Zn$_4$O$_3$S (space group I$\bar{4}$2m), at 300 K by DFT-r2SCAN => lattice thermal conductivity (a) 24 W/(m K), lattice thermal conductivity (b) 24 W/(m K), lattice thermal conductivity (c) 21 W/(m K)
TlPt$_2$Se$_3$ (space group P$\bar{3}$m1), at 600 K by DFT-r2SCAN => frequency below which heat is carried in 100 nm grains (50%) 31 cm-1, frequency below which heat is carried in 100 nm grains (90%) 171 cm-1
Mo$_2$C (space group P$\bar{3}$m1) by DFT-r2SCAN => percent change of axes for 1 percent of volume (a) 0.35, percent change of axes for 1 percent of volume (c) 0.29
pyrite-type PtSb$_2$ (space group Pa$\bar{3}$), mobile holes (h⁺) by r2SCAN+SOC (remark: The undoped crystal's own electrons and holes change the coefficient by 10 μV/K or more up to 10¹⁹ per cm³ at 300 K, up to 10²⁰ at 600 K and up to 10²⁰ at 900 K, and the second set's often at heavier doping and lower temperature too. Those values hang on the gap, and on giving electrons and holes the same relaxation time. HSE06 gives these bands a gap of 0.11 eV) => Seebeck coefficient at 900 K (doping 1e+18 per cm³) 46 μV/K, Seebeck coefficient at 900 K (doping 1e+19 per cm³) 52 μV/K, Seebeck coefficient at 900 K (doping 1e+20 per cm³) 106 μV/K, Seebeck coefficient at 900 K (doping 1e+21 per cm³) 108 μV/K
AlNb$_3$(AsO$_4$)$_6$ (space group R3) by DFT-r2SCAN (remark: signs depend on the cell's orientation) => Pockels coefficient (r33) 1.98 pm/V, Pockels coefficient (r11) 0.97 pm/V, Pockels coefficient (r22) -0.35 pm/V, Pockels coefficient (r41) -0.10 pm/V, Pockels coefficient (r13) -0.04 pm/V, Pockels coefficient (r51) -0.03 pm/V
Li$_4$Ga$_3$Si$_3$O$_{12}$Br (space group P$\bar{4}$3n) by DFT-r2SCAN => highest phonon frequency 1022 cm-1, mean phonon frequency 445 cm-1, Debye temperature of the mean phonon frequency 853 K, widest phonon gap 212 cm-1, zero point energy 82.7 meV/atom, isochoric specific heat at 298 K 0.662 J/(g K)
Ba(OH)Cl (space group Pnma), electrons by r2SCAN+SOC => Seebeck coefficient at 300 K (doping 1e+18 per cm³) -424 μV/K, Seebeck coefficient at 300 K (doping 1e+19 per cm³) -232 μV/K, Seebeck coefficient at 300 K (doping 1e+20 per cm³) -79 μV/K, Seebeck coefficient at 300 K (doping 1e+21 per cm³) -41 μV/K
ZnMnO(PO4) (space group C2/c), at 300 K by r2SCAN+U => lattice thermal conductivity (a) 2.2 W/(m K), lattice thermal conductivity (b) 1.4 W/(m K), lattice thermal conductivity (c) 2.1 W/(m K)